DFT results

HISS predicts that lithium in an interstitial position next to a tin-on-hafnium substitution in monoclinic HfO2 (total magnetic moment 1 μB for q = 0 and 0 μB for q = -1, metastable configuration at q = 0) (remark: one charge is never the lowest (negative U); such values missed their lab check) has a Franck–Condon shift d_FC in charge state 0, from the geometry of charge state -1 of 1.28 eV, a Huang–Rhys factor for lattice relaxation after the charge-state change -1 → 0, evaluated in charge state 0 of 26, an effective phonon frequency ħΩ for charge state 0 in the 0/-1 configuration coordinate diagram of 44 meV, a Franck–Condon shift d_FC in charge state -1, from the geometry of charge state 0 of 1.26 eV, a Huang–Rhys factor for lattice relaxation after the charge-state change 0 → -1, evaluated in charge state -1 of 26 and an effective phonon frequency ħΩ for charge state -1 in the 0/-1 configuration coordinate diagram of 43 meV.

DD-r2SCAN predicts that a copper-on-titanium substitution in anatase TiO2 (overall spin moment 2 μB when the defect charge is -1, 1 μB when it is -2) (remark: such values missed their lab check) has a Franck–Condon shift d_FC in charge state -1, from the geometry of charge state -2 of 1.10 eV, a Huang–Rhys factor for lattice relaxation after the charge-state change -2 → -1, evaluated in charge state -1 of 22, an effective phonon frequency ħΩ for charge state -1 in the -1/-2 configuration coordinate diagram of 43 meV, a Franck–Condon shift d_FC in charge state -2, from the geometry of charge state -1 of 0.93 eV, a Huang–Rhys factor for lattice relaxation after the charge-state change -1 → -2, evaluated in charge state -2 of 23 and an effective phonon frequency ħΩ for charge state -2 in the -1/-2 configuration coordinate diagram of 33 meV.

DFT (r2SCAN) predicts that a phosphorus-on-silicon substitution next to a carbon-on-silicon antisite defect in 4H-SiC (P6_3mc) (Si(k) and Si(k) sites, total magnetization 0 μ_B (q = +1) and 1 μ_B (q = 0)) (remark: one charge is never the lowest (negative U); such values missed their lab check) has a Franck–Condon shift d_FC in charge state +1, from the geometry of charge state 0 of 1.07 eV, a Huang–Rhys factor for lattice relaxation after the charge-state change 0 → +1, evaluated in charge state +1 of 16, an effective phonon frequency ħΩ for charge state +1 in the +1/0 configuration coordinate diagram of 66 meV, an effective phonon frequency ħΩ for charge state 0 in the +1/0 configuration coordinate diagram of 45 meV and a free-to-bound emission linewidth at 0 K (hole capture in charge state 0) of 0.38 eV.

DD-r2SCAN predicts that a vacancy on the indium sublattice next to a tin-on-gallium substitution in InGaZnO4 (P2/m) (cation-ordered structure, In site coordinated by 6 O, average distance 2.19 Å, total magnetic moment 2 μB for q = 0 and 1 μB for q = -1) (remark: one charge is never the lowest (negative U); the same atoms are lower as another defect; such values missed their lab check) has a Franck–Condon shift d_FC in charge state 0, from the geometry of charge state -1 of 1.17 eV, a Huang–Rhys factor for lattice relaxation after the charge-state change -1 → 0, evaluated in charge state 0 of 37, an effective phonon frequency ħΩ for charge state 0 in the 0/-1 configuration coordinate diagram of 27 meV, a Franck–Condon shift d_FC in charge state -1, from the geometry of charge state 0 of 1.29 eV, a Huang–Rhys factor for lattice relaxation after the charge-state change 0 → -1, evaluated in charge state -1 of 36 and an effective phonon frequency ħΩ for charge state -1 in the 0/-1 configuration coordinate diagram of 32 meV.